Simulation summary

formula  case  method  remark  result
Cl/Ge(111)  reaction BH3(g) + Cl* → BH2* + HCl(g) (exchange with a surface group; the two bonds swap partners) at a surface Ge atom, 1.25 nm² simulation cell  HSE06-D3(BJ)//r2SCAN+rVV10 with a ωB97M-V cluster correction  not checked against measurements  adsorption energy prior to reaction, negative for binding -0.21 eV; reaction energy with both reactants and products at infinite separation 0.43 eV; ΔE_rxn from the separated reactants to the adsorbed products, prior to desorption 0.30 eV; desorption energy of the gas-phase product 0.13 eV
GaF3(01-12), fivefold site  ligand transfer F* + AlCl3 → Cl* + AlFCl2, which hands Cl to a top Ga atom (originally bonded to 5 F), in-plane supercell area: 2.01 nm2  HSE06-D3(BJ)//r2SCAN+rVV10  not checked against measurements  pre-reaction adsorption energy, negative for a bound state -2.33 eV
anatase TiO2(101) without adsorbates  reaction MeOH → OMe* + H* (dissociative adsorption), computational cell spanning 1.16 nm^2  RPBE//r2SCAN+rVV10  not checked against measurements  adsorption energy prior to reaction (negative values indicate binding) -0.41 eV; reaction energy relative to the separated reactants -0.23 eV
(2×1) Si0.5Ge0.5(100) with one chlorine atom chemisorbed on each atom of the surface dimers  etch step (*Si)2(*SiCl)GeCl + HCl(g) → (*Si)(*SiCl)GeCl2 + *SiH (HCl breaking the Ge-Si back bond), central Ge with r(Ge–Cl) = 2.16 Å and r(Ge–Si) = 2.40, 2.41, 2.46 Å before reaction, scissile bond 2.41 Å, A_cell = 1.22 nm²  RPBE//r2SCAN+rVV10  not checked against measurements; one random arrangement of the alloy  pre-reaction adsorption energy (negative = favorable) 0.07 eV; reaction energy from separated reactants to product 1.02 eV